compound	space group	theory	result
NbAs	I41md	PBE	shear modulus (Hill average) 86.51 GPa; Young's modulus (Hill average) 220.4 GPa; elastic constant C11 268.2 GPa; elastic constant C12 140.7 GPa; elastic constant C13 110.2 GPa; elastic constant C33 219.9 GPa
HfIn₃N₄ (hafnium indium nitride)	Pm3̄m, cubic	MACE-MPA-0 (machine-learned potential)	shear modulus (Hill average) 69.82 GPa; Young's modulus (Hill average) 182.9 GPa; elastic constant C11 235.9 GPa; elastic constant C12 122.5 GPa; elastic constant C44 80.22 GPa
GdZnTl intermetallic	P6₃/mmc, hexagonal	MACE-MPA-0 (machine-learned potential)	shear modulus (Hill average) 38.71 GPa; Young's modulus (Hill average) 94.45 GPa; elastic constant C11 120.2 GPa; elastic constant C12 35.78 GPa; elastic constant C13 32.46 GPa; elastic constant C33 76.50 GPa
Co₂NiGe₆ (cobalt nickel germanide)	P3̄m1, trigonal	PET-OMat-S (machine-learned potential)	shear modulus (Hill average) 37.12 GPa; Young's modulus (Hill average) 101.4 GPa; elastic constant C11 173.9 GPa; elastic constant C12 102.5 GPa; elastic constant C13 103.0 GPa; elastic constant C33 170.5 GPa